compound; space group; system; method; net μ_spin per cell [Bohr magnetons]; maximum local spin moment [Bohr magnetons]
BiNa3O4; P2/c; Sn substituting for Bi (Sn_Bi), 1 in 4; r²SCAN+rVV10; 1; 0.408